Simulation summary

reaction Ru(Cp)* → Ru* + (Cp)* on Al-terminated RuAl(100) by harmonic transition-state theory on rev-vdW-DF2 (remark: this method missed its lab check on barriers; no saddle, and the path may rise further) -> log10 of the forward rate coefficient in s⁻¹ at 200 °C -2.0, log10 of the forward rate coefficient in s⁻¹ at 300 °C 0.8, log10 of the forward rate coefficient in s⁻¹ at 400 °C 2.7, log10 of the backward rate constant in site⁻¹ s⁻¹ at 300 °C and unit coverages 13.1